otherwise H-covered Si(001)-2×1, reaction AsH3(g) → AsH2* + H* (dissociative adsorption) at the two atoms of one dimer (bare Si and bare Si), 2.36 nm² cell by transition-state theory on r²SCAN+rVV10 (remark: this method missed its lab check on barriers) => log10 of the rate of crossing the barrier in s⁻¹ (from the gas at 1 Torr, per free site, 400 °C) 4.6, log10 of the rate of crossing the barrier in s⁻¹ (from the gas at 1 Torr, per free site, 600 °C) 4.2, log10 of the rate of crossing the barrier in s⁻¹ (from the gas at 1 Torr, per free site, 800 °C) 3.9, log10 of the rate of crossing the barrier in s⁻¹ (from the gas at 1 Torr, per free site, 1000 °C) 3.8, log10 of the rate constant of crossing the barrier in s⁻¹ (from the adsorbed state, 400 °C) 9.6, log10 of the rate constant of crossing the barrier in s⁻¹ (from the adsorbed state, 600 °C) 10.3